Computed values

Q: What does vdW-DF3-opt2 give for Ga2TeSSe in Cc (remark: doubtful: the cell and its end members may not have kept one structure)?
A: The energy of mixing from Ga2S2Se and Ga2Te2Se in the I41md structure is -11.11 meV/atom.